DFT results

At the r²SCAN+rVV10 level, monoclinic Hf2TiSnTe5S3 (space group Pm) (remark: doubtful: it includes the strain energy of another functional's geometry) shows an energy of mixing from Hf2TiSnS8 and Hf2TiSnTe8 in the P2/m structure of 37.18 meV/atom.

According to vdW-DF-cx, monoclinic Hf2TiSnTe6S2 (space group P2/m) (remark: doubtful: it includes the strain energy of another functional's geometry) has an energy of mixing from Hf2TiSnS8 and Hf2TiSnTe8 in the P2/m structure of 5.337 meV/atom.